First-principles data

Task: estimate the r²SCAN+D3(BJ) result for Zr3S2Se2Te2 (P3m1, trigonal) (P3m1 chemical order, 18% hetero-pairs) (remark: doubtful: a label or description may not fit the structure that was computed).
Answer: configurational energy relative to the ordered P3m1 structure containing 16% unlike pairs -22.87 meV per atom